DFT results

Formula & Method & Remark & Result \\
\hline
Σ57 (227)[1-10] symmetric tilt grain boundary in fcc Al & DFT (r2SCAN) & this method missed its lab check & GB energy 0.475 J/m^2; interface excess volume per area 0.30 angstrom \\
Σ67 (337)[1-10] symmetric tilt grain boundary in rock-salt HfN & DFT (r2SCAN) & not checked against measurements; may depend on the cell's size & GB energy 1.887 J/m^2; grain-boundary free volume per unit area 0.89 angstrom \\